DFT results

crystal  symmetry  case  theory  remark  result
clean RuAl(110) surface  -  Si atom (in C2H6Si; bonded to 2 C, and to 2 Ru of the surface) of reacted SiMe2Cl2 (split into C2H6Si (on Ru) and 2 × Cl (on Al and Ru)), areal coverage of 1.00 per square nanometer  r2SCAN ΔSCF on r2SCAN+rVV10 geometries  not checked against measurements; other products may be lower  core-level Si 2p3/2 binding-energy shift (relative to Si bonded to 2 C and 2 Cl in gaseous SiMe2Cl2, after adding the adsorbate-free surface's work function) -4.17 eV; initial-state part of the Si 2p3/2 shift (relative to Si bonded to 2 C and 2 Cl in gaseous SiMe2Cl2, after adding the adsorbate-free surface's work function) -1.10 eV; final-state (screening) part of the Si 2p3/2 shift (relative to Si bonded to 2 C and 2 Cl in gaseous SiMe2Cl2, after adding the adsorbate-free surface's work function) -3.07 eV
clean (110) surface of molybdenum  -  reaction [C4H7O]* + MoCl5 → Cl* + [C4H7O]MoCl4* at a full inhibitor layer of butanal (bound by butanal → C4H7O* + ½ H2; 5.9 per nm²), less one molecule per cell,, 1.54 nm² supercell  rev-vdW-DF2//r2SCAN+rVV10  not checked against measurements; from a constrained structure, not a true saddle; the top may be a constrained point on the way into the layer  transition-state energy (relative to the separated reactants) -0.99 eV
gaseous HfCl2(OMe)  -  name: dichloro(methoxo)hafnium  PBE0-D3(BJ)//ωB97X-D3(BJ)  not checked against measurements  vertical ionization energy 7.41 eV; adiabatic ionization energy 7.11 eV; vertical electron affinity 0.81 eV; adiabatic electron affinity 0.84 eV; anion vertical detachment energy 0.94 eV
PtCd  P4/mmm  -  PBEsol  -  lattice constant a 2.9443 Å; lattice constant c 3.8372 Å
pristine copper (110) surface  -  recoil ejection of Cu from the surface, kick 25° from the outward normal at a random open azimuth to the Cu atom, which has 7 Cu-Cu bonds to the surface and is outermost, 0.72 nm² cell at 0 K  r2SCAN  this method missed its lab check on differences between elements' cohesive energies  frozen-atom removal energy (to take neutral Cu far away with every atom frozen) 4.24 eV
first intermediate in the aqueous cleavage of the Si-N bond of Si(NH2)2F-NHSiH3 (a cluster model of silicon nitride) by HF with H3PO4  -  3 further explicit waters, etchant at 1 mol/L, its parts already together, associative path; at this point: adduct  ωB97M-V/SMD//B3LYP-D4  -  Si-N Wiberg bond order (bond to the leaving group) 0.81; intrinsic atomic orbital charge on the central Si 1.87 e; intrinsic atomic orbital charge on the leaving N -1.18 e
amorphous ternary oxide containing gallium and zinc in a mole ratio of 1 to 5  -  O atom (bonded to 4 Zn; 3.25 Å from the defect) at interstitial H (charge -1; as a hydroxyl; nearest metals Zn at 2.4 Å, Zn at 2.4 Å, Zn at 2.6 Å, Zn at 2.6 Å and Zn at 3.3 Å)  LAK on r2SCAN geometries  such values missed their lab check; a learned potential made the glass; it may ionize in a larger cell; metals trap two of the electrons, and in HSE06 such forms are almost never as stable as charge +1; includes a lasting rearrangement of the glass; the sign means little, as η is near 1  quadrupole coupling C_Q of ¹⁷O -2.50 MHz
cubic YPd$_{2}$In intermetallic  Fm$\bar{3}$m  geometry optimized at the r²SCAN level  PBEsol  the lattice has imaginary phonons at 295 K in one or more functionals  ballistic conductance per area (across the (001) plane) 0.670 ×10¹⁵ S/m²; ballistic conductance per area (across the (110) plane) 0.717 ×10¹⁵ S/m²; ballistic conductance per area (across the (111) plane) 0.756 ×10¹⁵ S/m²
gas-phase dissociative electron attachment e⁻ + Ta(NtBu)(OH) → Ta(NtBu) + OH⁻  -  -  r2SCAN-D4//ωB97X-D3(BJ)  not checked against measurements  thermochemical threshold energy at 0 K 3.66 eV
interstitial H in amorphous In-Ga-Zn oxide (In:Ga:Zn = 1:3:2)  -  168-atom sample no. 2  DD-PBE0 + transition-state theory with r2SCAN prefactors  a learned potential made the glass; the activation energy is too high, to judge by measurements  log10 of the defect's diffusivity in cm²/s (at 100 °C, Fermi level at the conduction band minimum, with trapping at charge -1) -19.7; log10 of the defect's diffusivity in cm²/s (at 200 °C, Fermi level at the conduction band minimum, with trapping at charge -1) -15.7; log10 of the defect's diffusivity in cm²/s (at 300 °C, Fermi level at the conduction band minimum, with trapping at charge -1) -13.1; log10 of the defect's diffusivity in cm²/s (at 400 °C, Fermi level at the conduction band minimum, with trapping at charge -1) -11.3
alpha-Al$_{2}$O$_{3}$  -  silicon dopant on an aluminum site, -1 charge state, 1 × 10²⁰ defects per cm³, excluding scattering by free carriers, isotropic average  HSE06 (partly with r2SCAN force constants) + T-matrix and Boltzmann transport  the same calculation in r2SCAN missed its lab check on dopants that give free carriers; the defect's scattering is probably a little low  lattice thermal conductivity at 200 K 43.6 W/(m K); lattice thermal conductivity at 400 K 20.3 W/(m K); lattice thermal conductivity at 600 K 14.0 W/(m K)
substitutional Au on the Ti site in amorphous TiN  -  averaged over sites  r2SCAN  a learned potential made the glass  Bader charge of Au -0.24 e; Bader volume of Au 20.5 Å³; magnetic moment of Au 0.0 μB; distance from Au to its nearest atom 2.19 Å
the aqueous cleavage of the Ta-O bond of TaO(OH)2-OTaO(OH)2 (a cluster model of Ta2O5) by acetic acid  -  3 further explicit waters, etchant at 1 mol/L, a path on which the metal first binds the new group  PBE0-D3(BJ)/SMD//B3LYP-D4  this method missed its lab check; the change with temperature is unreliable; the metal has fewer neighbors than in many solids, so may react far more easily than its film; the metal may hold too few waters; ωB97M-V's barriers on metals are below measured ones; forms with a further bridge, which can be much lower, were left out  log10 of the Eyring rate per bond in s⁻¹ (80 °C, 1 mol/L of etchant) 2.1
Ga/F co-substituted polar orthorhombic ZrO$_{2}$, Ga at 3.12% of the cation sublattice and F at 1.56% of the anion sublattice  -  relaxed lattice parameters and positions (zero stress), one Zr$_{31}$GaO$_{63}$F SQS, no configurational averaging  HSE06  not checked against measurements  theoretical band gap (counting any defect levels) 5.6 eV
bare Cu2O(111)  -  ordered monolayer of the phosphonic acid C10H6F17O3P (R-PO(OH)2 → RPO3H* + H*, R = 1H,1H,2H,2H-perfluorodecyl, H* on a surface anion), 2.15 molecules per nm², 2 per cell  BEEF-vdW on rev-vdW-DF2 geometries  not checked against measurements; a non-stoichiometric surface may be more stable; a proton has passed between the heads, so the equation gives their average form; includes a rearrangement of the surface  reaction energy per molecule (from the uncoated surface and the gas, negative if favourable) -2.66 eV
2-atom molybdenum cluster adsorbed on the (2×1)-reconstructed Si(100) surface passivated by one NH$_{2}$ and one H per dimer, with all NH$_{2}$ aligned on one side of the row  -  most stable structure found, including reactions with the surface  PBEsol  the same calculation in r2SCAN+rVV10 missed its lab check; may include a change of the surface itself; an atom lies within the surface; it reacts with the surface, and a lower structure may well be missing  energy per atom relative to the bulk metal 2.10 eV; binding energy per atom against free atoms (positive if bound) 5.02 eV
the gas-phase dissociation GeCl3Br⁻ → GeCl2Br⁻ + Cl  -  -  ωB97M-V//ωB97X-D3(BJ)  not checked against measurements  dissociation energy at 0 K 1.92 eV
interstitially incorporated Ir in amorphous SiO$_{2}$  -  q = -1 e, Fermi level in mid-gap, arithmetic mean over the global-minimum sites of the cells  HSE06 on r2SCAN geometries  not checked against measurements; a learned potential made the glass  solution energy (against a free Ir atom) -0.32 eV
gas-phase ion-pair formation e⁻ + MgCpH → MgCp⁺ + H⁻ + e⁻  -  -  CCSD(T)//ωB97X-D3(BJ)  not checked against measurements  thermochemical threshold energy at 0 K 8.87 eV
Si dangling bond with three Si back-bonds in the near-interface region of Si(001) covered by SiO$_{2}$  -  0.7 Å into the Si from interface 2, total charge 0, reaction: Si• + H2 → Si-H + H  HSE06  one path at one site in one model; the released atom ends up bonded, not free; an end point may not be fully relaxed; this method missed its lab check  energy of the initial state relative to the neutral dangling bond alone and H2 in the gas 0.04 eV; reaction energy from separated reactants to separated products 1.12 eV
amorphous phase of In-Ga-Zn-O with 1:1:2 cation stoichiometry  -  Ga atom (bonded to 4 O; 3.90 Å from the defect) at interstitial H (charge -1; as a hydroxyl; nearest metals Zn at 2.4 Å, Zn at 2.5 Å, In at 2.7 Å, Zn at 2.8 Å and Zn at 3.3 Å)  r2SCAN  not checked against measurements; a learned potential made the glass; metals trap two of the electrons, and in HSE06 such forms are almost never as stable as charge +1; includes a lasting rearrangement of the glass; without the cell's charged background, about 0.2 eV higher per unit of positive charge; with the core hole its sign may differ  initial-state Ga 1s binding-energy shift (relative to its element's mean in the defect-free film) -0.03 eV; initial-state Ga 1s binding-energy shift (relative to the same atom without the defect) 0.09 eV
amorphous-phase InGaZnO$_{4}$  -  In atom (neighbours O at 2.08, 2.09, 2.18, 2.21 and 2.23 Å; nearest metal Ga at 3.08 Å; 4.6 Å from the defect) at an O vacancy (charge +1; the missing O was bonded to 1 In, 1 Ga and 1 Zn; nearest metals Ga at 1.7 Å, Zn at 2.1 Å, In at 2.4 Å, Zn at 3.0 Å and Ga at 3.5 Å)  r2SCAN  not checked against measurements; a learned potential made the glass; this method's Ga and In couplings were 30 to 70% too small in two measured radicals; the isotropic part lacks core polarization; this form is never the stable one in HSE06  isotropic ¹¹⁵In hyperfine coupling 50.6 MHz; principal ¹¹⁵In hyperfine value (smallest in size) 48.7 MHz; principal ¹¹⁵In hyperfine value (middle in size) 48.9 MHz; principal ¹¹⁵In hyperfine value (largest in size) 54.1 MHz
clean InAs(110)  -  reaction Zn (adatom) + In (top layer) → Zn (top layer) + In (adatom) (an adatom's exchange into the top layer), 1.57 nm² cell  transition-state theory on r2SCAN+rVV10  not checked against measurements  log10 of the rate constant of crossing the barrier in s⁻¹ (400 °C) 5.5; log10 of the rate constant of crossing the barrier in s⁻¹ (550 °C) 6.8; log10 of the rate constant of crossing the barrier in s⁻¹ (700 °C) 7.7
organosilicate glass (SiCOH) with two methyl groups to three Si (modelled as Si27C18O45H54)  -  one CH4 molecule, at one cell's bottleneck, centred 1.69 Å from the nearest atom of the undisturbed glass, closest contact H to H 2.03 Å, at the transition state  r2SCAN+rVV10  the glass is a bond-switching model  harmonic wavenumber of the guest with the glass held still (13th highest mode) 210 cm-1
gas-phase dissociative ionization e⁻ + GeMe3(CF3) → GeMe3 + CF3⁺ + 2 e⁻  -  -  r2SCAN-D4//ωB97X-D3(BJ)  not checked against measurements  thermochemical threshold energy at 0 K 12.41 eV
AlN(10$\bar{1}$0) with each surface Al terminated by one F and each surface N by one H  -  etch step *AlF + *NH + HCl(g) → *AlF-Cl + *NH-H (HCl splitting its H-Cl bond over AlF and NH), 0.93 nm² surface cell  RPBE//r2SCAN+rVV10  not checked against measurements; other bonds change too  reaction energy (from the separated reactants to the product, at the best site found) 2.15 eV
interstitially incorporated Li in amorphous Si$_{2}$N$_{2}$O  -  charge state 0, averaged over the lowest-energy site in each cell  DD-PBE0 on r2SCAN geometries  not checked against measurements; a learned potential made the glass; the guest binds to a flaw of the glass in some cells; charge or spin leaves the guest in some cells  solution energy (against a free Li atom) -2.32 eV
Si0.5Ge0.5(100)-(2×1), with one F on each dimer atom  -  etch step H(g) → H (on the site's own Si), with the surface's Ge-Si parted (the first reaction of H• near the Si-Ge dimer bond of (*Ge)2(*GeF)SiF), at a site where one Si atom starts bonded to F at 1.59, Ge at 2.38, Ge at 2.39, Ge at 2.46 Å, 1.22 nm² cell  RPBE//r2SCAN+rVV10  not checked against measurements; its electronic state is in doubt; one random arrangement of the alloy  reaction energy (from the separated reactants to the product) -1.26 eV
AlCl/Co(0001)  -  surface cell area 0.85 nm²  optB88-vdW//rev-vdW-DF2  not checked against measurements; a forced packing, past saturation; the program warned about an electronic state  mean adsorption energy per adsorbate (negative if bound) (11.8 per nm²) -2.11 eV
single tantalum atom substituted into the ruthenium lattice 4.2 Å beneath the (0001) face  -  -  BEEF-vdW on rescaled rev-vdW-DF2 geometries  the same calculation in rev-vdW-DF2 missed its lab check on pure metals  substitution energy (Ta taken from solid Ta, Ru returned to solid Ru) -0.68 eV
the reaction Ni(tmeda)Cl2* + AlI2* → Ni(tmeda)Cl* + AlClI2* on Al/Ni-terminated NiAl(110)  -  tmeda: tetramethylethylenediamine  harmonic transition-state theory on RPBE//rev-vdW-DF2  further bonds break past the saddle  log10 of the forward rate constant in s⁻¹ (200 °C, per site at unit coverages) 10.5; log10 of the forward rate constant in s⁻¹ (300 °C, per site at unit coverages) 10.9; log10 of the forward rate constant in s⁻¹ (400 °C, per site at unit coverages) 11.2
gaseous [InCl2(NEt2)]2  -  -  PBE0-D3(BJ)  -  dipole moment 0.38 D; HOMO energy -7.86 eV; theoretical HOMO-LUMO gap 6.13 eV; zero-point energy 749.2 kJ/mol; standard entropy at 298 K 687 J/(mol K); harmonic wavenumber of the strongest infrared band 372 cm-1